formula & space group & theory & remark & formation energy [eV per atom] \\
\hline
Y-Pt-Cu compound Y$_2$PtCu & P4/mmm & GGA-PBEsol & - & -0.71 \\
KGaSe$_2$ (potassium gallium selenide) & C2/c & DFT-LDA & doubtful: it relaxed to a cell whose proportions differ from the given one's by over 8% & -0.93 \\